First-principles data

formula	symmetry	case	method	remark	formation energy [eV]
Sc3CoAg2	Cmmm	neutral scandium vacancy (14-fold site), 36 atoms per supercell, pure elements as reference	DFT-HSE06	doubtful: it includes the strain energy of another functional's geometry	1.28